Calculated properties

At the GW (G0W0 from r2SCAN) level, the zinc tantalum oxide Zn₂Ta₂O₇ [C2/m] shows a calculated least direct gap of 5.85 eV, a quasiparticle weight at valence top of 0.77, a quasiparticle weight at conduction bottom of 0.82, a calculated band gap with spin-orbit coupling of 5.73 eV and a calculated least direct gap with spin-orbit coupling of 5.84 eV.

At the r2SCAN+U level, the manganese titanium oxide MnTiO₃ [C2/m] shows an elastic constant (C46) of -2.6 GPa.